Calculated properties

With DD-r²SCAN, we obtain for the point defect Li<sub>Al</sub> in sapphire (aluminum(III) oxide) (N↑ − N↓ equivalent to 0 μB at q = 0 and 1 μB at q = -1) (remark: a lower electronic state was found; one vibration describes it poorly; such values missed their lab check) a HR factor, q = 0, starting at the q = -1 geometry of 25, an effective mode energy in charge state 0, one-dimensional 0/-1 configuration coordinate of 113 meV, a HR factor, q = -1, starting at the q = 0 geometry of 110, an effective mode energy in charge state -1, one-dimensional 0/-1 configuration coordinate of 54 meV and a spectral width of the emission at T = 0 K (e⁻ capture, initial q = 0) of 1.40 eV.

Calculations on an ordered monolayer of the alcohol C4H10O (R-OH → RO* + ½ H2, R = butyl) on clean aluminum (111) surface with r²SCAN+rVV10 on rev-vdW-DF2 geometries (remark: not checked against measurements; a thicker slab binds a little more weakly; a small difference, which magnifies errors) yield a reaction energy per additional molecule as coverage goes from 3.63 to 4.15 nm⁻² (negative if favourable) of -0.8 eV and a reaction energy per additional molecule as coverage goes from 4.15 to 4.84 nm⁻² (negative if favourable) of -0.6 eV.

With rev-vdW-DF2, we obtain for the reaction Ti(CH3)(NH2)Cp2* → Ti(CH3)Cp2* + NH2* on N/Ti-terminated TiN(100) (remark: this method missed its lab check; the barrier may be too low, as DFT didn't follow the whole path) an activation barrier relative to the adsorbed reactant of 1.19 eV.

With LAK on r²SCAN geometries, we obtain for a Zn atom (bonded to 4 O; 2.78 Å from the defect) at interstitial H (charge -1; as H on metal; nearest metals Zn at 1.7 Å, In at 1.9 Å, Zn at 2.7 Å, Zn at 2.8 Å and Zn at 3.0 Å) in amorphous In-Zn oxide (In:Zn = 1:5) (remark: such values missed their lab check; a learned potential made the glass; usually not the lowest form at this charge; includes a lasting rearrangement of the glass) a ⁶⁷Zn quadrupolar coupling constant C_Q of -19.4 MHz.

With HSE, we obtain for tetragonal (P42/nmc) HfO2 with Y on 3.12% of the cation sites and P on 3.12% of the cation sites (stress-free, one quasi-random Hf30YPO64 cell) (remark: not checked against measurements; the tetragonal cell is distorted, and is tetragonal only on average) a minimum pseudocubic lattice parameter of 5.073 Å, an intermediate-length cell edge in the pseudocubic setting of 5.080 Å and a length of the longest pseudocubic cell edge of 5.194 Å.

With RPBE//rev-vdW-DF2, we obtain for Ta(CH<sub>3</sub>)<sub>3</sub>Cl<sub>2</sub>* + H* → Ta(CH<sub>3</sub>)<sub>3</sub>Cl* + HCl* on the N-terminated ε-TaN(10-11) surface (remark: a much lower path may exist; only an estimate, as no saddle converged; a reactant or product has no intact minimum) a ΔE‡ from the separately adsorbed reactants of 2.58 eV.

With r²SCAN ΔSCF on r²SCAN+rVV10 geometries, we obtain for an In atom (bonded to 4 W of the surface) of reacted InCl3 (split into In (on W) and 3 × Cl (on W)) on bare W(110) (coverage 0.88 per nm²) (remark: its lab check passed, but had no case like this; its calibration, in a metal, may not carry over; other products may be lower) an In 3d5/2 core-level binding energy relative to E<sub>F</sub> (calibrated against one experimental peak) of 443.12 eV.

Calculations on migration of the Mg interstitial in NbB<sub>2</sub> (niobium diboride) (space group P6/mmm) with r²SCAN (remark: not checked against measurements; the ideal crystal is unstable in this method) yield an activation energy for migration within the (001) plane of 2.67 eV, a migration energy for three-dimensional diffusion of 3.00 eV, a transition-state solution energy of Mg, highest saddle, vs. elemental bulk Mg of 12.26 eV, an energy of the true interstitial relative to the lowest-energy configuration, in which it occupies a host site of 2.34 eV and a migration barrier for purely interstitial diffusion, without occupying a host lattice site of 0.32 eV.

Calculations on the Al-P pair (Al on Mo's site and P on Mo's site) in Mo (molybdenum) (space group Im-3m) (108-site supercell, pair separation 4.47 Å, lattice-site separation 4.46 Å, 2 common host neighbors) with RPBE on rescaled r²SCAN geometries (remark: the same calculation in r2SCAN missed its lab check on indium's pairs in Cu and Ag; may not be converged with the k-mesh) yield a binding energy E<sub>b</sub> (positive values indicate an attractive interaction) of -0.006 eV.

Calculations on P on Ge's site next to a vacancy of Ge in α-quartz GeO2 (space group P3121) (charge -3, atom: Ge with 5 O at 1.80 to 1.90 Å and 1 Ge at 2.68 Å, 1.9 Å from the defect) with PBEsol ΔSCF on r²SCAN geometries (remark: such values missed their lab check) yield a change in germanium 2p binding energy from its perfect-crystal value of -2.08 eV.

Calculations on Al on Si's site next to As on Si's site in alpha-quartz SiO2 (space group P3221) (net spin 1 μB at charge -1 and 0 μB at charge -2) with HSE (remark: one charge is never the lowest (negative U); the pair isn't bound at some charges; such values missed their lab check) yield a relaxation energy in charge state -1, from the equilibrium geometry of charge state -2 of 1.61 eV, a HR factor, q = -1, starting at the q = -2 geometry of 40, an effective mode energy in charge state -1, one-dimensional -1/-2 configuration coordinate of 34 meV, a relaxation energy in charge state -2, from the equilibrium geometry of charge state -1 of 1.86 eV, a HR factor, q = -2, starting at the q = -1 geometry of 43 and an effective mode energy in charge state -2, one-dimensional -1/-2 configuration coordinate of 38 meV.

Calculations on the reaction Cu(cod)* → Cu* + cod* on Al/Cu-terminated η2-CuAl(001) (axes b < c < a) (cod: 1,5-cyclooctadiene) with r²SCAN+rVV10//rev-vdW-DF2 (remark: this method puts whole depositions too far uphill) yield a ΔE<sub>rxn</sub> (species adsorbed separately) of 0.62 eV.

Calculations on polar orthorhombic (Pca21) HfO2 with Sr on 6.25% of the cation sites and W on 6.25% of the cation sites (stress-free, one quasi-random Hf28Sr2W2O64 cell) with r²SCAN+rVV10 yield a Z*(Sr), mean of 2.64 e, a Z*(Hf), mean of 5.24 e, a Z*(W), mean of 6.61 e and a Z*(O), mean of -2.58 e.

Calculations on the reaction OH* + H* → H2O(g) (recombinative desorption) at an adatom and the nearest rest atom (N-H and Ga-OH) on otherwise H-passivated GaN(0001) slab with the 2×2 N-adatom structure (surface cell area 1.05 nm²) with RPBE//r²SCAN+rVV10 (remark: not checked against measurements; other bonds change too) yield an energy of reaction to the separated products of 2.85 eV, an E<sub>rxn</sub>, adsorbed final state, no desorption of 0.00 eV and a desorption energy of the gas-phase product of 2.85 eV.

Calculations on an O atom (bonded to 1 In and 2 Ga; 2.93 Å from the defect) at an O vacancy holding one H (charge +1; as H on metal; the missing O was bonded to 1 In and 2 Ga; nearest metals Ga at 1.9 Å, Ga at 2.1 Å, In at 2.2 Å, Ga at 3.6 Å and Ga at 3.6 Å) in amorphous In-Ga-O with In:Ga = 1:5 with r²SCAN (remark: not checked against measurements; a learned potential made the glass; without the cell's charged background, about 0.2 eV higher per unit of positive charge; with the core hole its sign may differ) yield an O 1s BE shift (initial state only) vs. mean O BE of the defect-free film of -0.07 eV and a ΔE<sub>B</sub>(O 1s, initial state) with respect to the same site in the defect-free cell of 0.28 eV.

Calculations on polar Pca2₁ Hf<sub>0.5</sub>Zr<sub>0.5</sub>O<sub>2</sub> with cation-site fractions of 12.5% Sc and 6.25% Mo (unstressed, one Hf<sub>13</sub>Zr<sub>13</sub>Sc<sub>4</sub>Mo<sub>2</sub>O<sub>64</sub> SQS, uniform polarization inversion, polar → tetragonal → reversed polar) with r²SCAN (remark: the same calculation in r2SCAN+rVV10 missed its lab check; real films switch at far lower fields) yield a forward intrinsic coercive field (maximum-slope estimate from the switching path) of 9.4 MV/cm and an intrinsic coercive field from the maximum slope of the switching path, backward of 8.0 MV/cm.